{"compound": "hydroxylated α-cristobalite SiO₂(101) with 4.9 single silanols per nm²", "system": "reaction O-Zr(NMe2)3* + NH2 → O-Zr(NMe2)2(NMeCH2)* + NH3 (hydrogen abstraction by a radical; following O-H* + Zr(NMe2)4 → O-Zr(NMe2)3* + HNMe2; the grafted Zr is bonded to one O and one OH of the surface), 1.63 nm² simulation cell", "method": "ωB97M-V//r²SCAN+rVV10", "remark": "not checked against measurements; a lower path may exist; depends on whether the radical takes a hydrogen bond; the starting surface has a lower form", "activation barrier (from the adsorbed state) [eV]": 0.15, "transition-state energy (relative to the separated reactants) [eV]": 0.12, "reverse barrier (from the adsorbed products) [eV]": 1.23, "overall barrier (largest rise from any state to a later one, desorption included) [eV]": 0.15}
{"compound": "Ge(111) with one H bonded to every outermost Ge atom", "system": "etch step (*Ge)GeF3 + F(g) → *Ge• + GeF4(g) (F• breaking the last Ge-Ge back bond), in-plane supercell area: 1.25 nm2", "method": "r²SCAN+rVV10", "remark": "this method missed its lab check on barriers; a barrierless path may exist; a lower path may exist; any barrier to the etchant's arrival is left out; its electronic state is in doubt; no saddle was found; semilocal DFT tends to lower or remove radicals' barriers", "activation barrier (from the start of the path) [eV]": 0.80}
{"compound": "non-crystalline AlF₃", "system": "ligand transfer F* + Hacac → acac* + HF, which hands acac to a top Al atom (originally bonded to 5 F), in-plane supercell area: 1.39 nm2", "method": "RPBE//r²SCAN+rVV10", "remark": "r2SCAN+rVV10 missed its lab check on barriers; a higher saddle may lie on the way; a lower path may exist; one site of one small amorphous model; the barrier may be largely the molecule's release from another site", "activation barrier (from the adsorbed state) [eV]": 1.24, "transition-state energy (relative to the separated reactants) [eV]": 0.22, "reverse barrier (from the adsorbed products) [eV]": 0.46}
{"compound": "(2×2)-reconstructed GaAs(100) surface with singly H-capped As dimers", "system": "etch step *AsH + HI(g) → I (on 2 Ga) + *AsH-H (HI splitting its H-I bond), in-plane supercell area: 1.28 nm2", "method": "RPBE//r²SCAN+rVV10", "remark": "not checked against measurements", "activation barrier (from the adsorbed state) [eV]": 0.62, "transition-state energy (relative to the separated reactants) [eV]": 0.75, "reverse barrier [eV]": 1.24, "overall barrier (largest rise from any state to a later one) [eV]": 0.75}